Si (silicon), Sn on a lattice site adjacent to Co in an interstitial position, charge +1, spin 1, about C2v symmetry, nucleus: Si with 3 Si at 2.34 to 2.37 Å, 1 Co at 2.49 Å and 1 Sn at 2.57 Å, 2.49 Å from the atom with the most spin, mean of 2 alike
functional: r²SCAN on HSE06 geometries
remark: the isotropic part lacks core polarization
²⁹Si Fermi contact term: -12.6 MHz
²⁹Si anisotropic hyperfine parameter b (with A∥ = a + 2b): 1.75 MHz

hydroxylated monoclinic HfO2 (001) facet with 7.6 μ-OH groups per nm², surface O atom (bonded to 2 Hf, and to B of the adsorbate; 0.1 Å below the adsorbate-free surface's top heavy atom) beside intact adsorbed BCl3, surface coverage 0.95 nm⁻²
functional: HSE06 ΔSCF on r²SCAN+rVV10 geometries
remark: its lab check passed, but had no case like this
O 1s BE (vs. E_vac of the adsorbate-free surface, one-point calibration to experiment): 536.39 eV
XPS chemical shift of O 1s from the substrate component: 1.08 eV